Calculated properties

1. SiO2 on Si(111) (model 2), Si dangling bond (backed by three Si, a centre of the Pb family) near the interface, 1.1 Å into the Si from interface 2, Fermi level at the VBM of Si, against H2 molecules: DFT-r2SCAN (remark: one site in one model; not checked against measurements) formation energy of the defect in charge state +1 relative to the same site passivated by hydrogen 1.23 eV, formation energy of the defect in charge state 0 relative to the same site passivated by hydrogen 1.12 eV, formation energy of the defect in charge state -1 relative to the same site passivated by hydrogen 1.86 eV
2. Hf0.5Zr0.5O2:Mg (Pca2₁, 3.12% cation-site substitution, 1.56% of O sites vacant for charge balance), (111) film, equibiaxial strain +2%, one SQS realization, cell contents Zr16Hf15MgO63: DFT (LDA) (remark: not checked against measurements) a lattice parameter 5.230 Å, b 5.042 Å, c-axis length 5.052 Å
3. the gas-phase reaction In(NEtMe)3 → InH(NEtMe)2 + MeN=CHMe: transition-state theory on ωB97M(2)//PBE0-D3(BJ) (remark: not checked against measurements) log10 of the high-pressure-limit unimolecular rate constant k∞ in s⁻¹ at 200 °C -2.8, log10 of the high-pressure-limit unimolecular rate constant k∞ in s⁻¹ at 300 °C 0.0, log10 of the high-pressure-limit unimolecular rate constant k∞ in s⁻¹ at 400 °C 1.9
4. the reaction AlH2Cl* → AlH2* + Cl* on Al/Sc-terminated Al3Sc(111): rev-vdW-DF2 (remark: the saddle has no imaginary mode on a rigid slab) d(Al–Cl) at the transition state for the bond being cleaved 2.39 Å, total net Bader charge of the adsorbed species in the TS geometry -0.73 e, ΔE_ZPE‡ for the forward reaction -0.02 eV
5. rhombohedral perovskite AlLaO3, Cl at the O position, under the most favourable growth conditions for the dopant, Δμ_Cl = -3.44 eV and Δμ_O = -5.45 eV relative to the elemental phases: r2SCAN with HSE06 band edges (remark: not converged with the cell's size; not checked against measurements) formation energy at the VBM for charge state +1 -0.31 eV, defect formation enthalpy with the Fermi energy at midgap 2.35 eV
6. a-Ga2O3, O atom (bonded to 3 Ga; 2.66 Å from the defect) (the higher in coupling of 2 such) at an O vacancy holding one H (charge +1; as H on metal; the missing O was bonded to 3 Ga; nearest metals Ga at 1.7 Å, Ga at 1.9 Å, Ga at 2.5 Å, Ga at 3.1 Å and Ga at 3.5 Å): LAK on r2SCAN geometries (remark: such values missed their lab check; a learned potential made the glass) ¹⁷O quadrupolar coupling constant C_Q 4.30 MHz
7. gaseous CoF2(NH2)⁺, sextet, cation of: amidodifluorocobalt: ωB97X-D3(BJ) (remark: a ground state's spin is unsure) Hirshfeld charge on Co 0.89 e, Hirshfeld partial charge on each fluorine atom -0.15 e, Hirshfeld charge on the NH2 ligand 0.42 e, Hirshfeld atomic spin population of cobalt 3.22, spin population (Hirshfeld) of each fluorine atom 0.36, amido ligand spin population (Hirshfeld) 1.06
8. a-In–Ga–Zn–O with cation ratio In:Ga:Zn = 1:2:1, Zn atom (bonded to 4 O; to 5 O without the defect; 2.47 Å from the defect) at an O vacancy (charge 0; the missing O was bonded to 1 In, 2 Ga and 1 Zn; nearest metals Ga at 1.6 Å, In at 1.7 Å, Ga at 2.1 Å, Zn at 2.5 Å and Zn at 3.6 Å): DFT-r2SCAN (remark: not checked against measurements; a learned potential made the glass; with the core hole its sign may differ) initial-state Zn 1s core-level shift (CLS) from the mean Zn binding energy in the defect-free film 0.21 eV, initial-state Zn 1s core-level binding energy shift relative to the same atom in the defect-free structure 0.35 eV
9. corundum (Al2O3), Ge at the Al position, -1 charge state, 1 × 10²⁰ defects per cm³, at 300 K within the relaxation time approximation, excluding scattering by free carriers: PBEsol (partly with r2SCAN force constants) + T-matrix and Boltzmann transport (remark: the same calculation in r2SCAN missed its lab check on dopants that give free carriers; the defect's scattering is probably a little low) frequency below which phonons carry 50% of the heat 4.3 THz, phonon MFP Λ at κ_cum/κL = 50% 39 nm
10. the aqueous equilibrium [Pd(NH3)2(H2O)2]²⁺ ⇌ [Pd(NH3)2(OH)(H2O)]⁺ + H⁺: ωB97M-V/SMD//B3LYP-D4 with 12 explicit outer waters plus a DLPNO-CCSD(T) correction found without them (remark: the same calculation in ωB97M-V/SMD missed its lab check; the method's mean absolute error on like measurements is 1.9 log units) acid dissociation exponent at 25 °C 2.5
11. adsorbed HCHO on Al/Ir-terminated IrAl(110): optB88-vdW//rev-vdW-DF2 (remark: the same calculation in rev-vdW-DF2 missed its lab check) adsorption energy E_ads (negative = bound) -1.34 eV, formation energy taking CH4(g), H2O(g) and H2(g) as reference states 0.92 eV
12. aqueous reaction in which water splits the Si-O bond of SiF3-OPO(OH)2 (a molecular model of phosphosilicate glass), 3 additional explicit water molecules, pure water, associative mechanism: ωB97M-V/SMD//B3LYP-D4 (remark: this method missed its lab check) Gibbs free energy of the product complex relative to the separated reactants at 25 °C -31.9 kJ/mol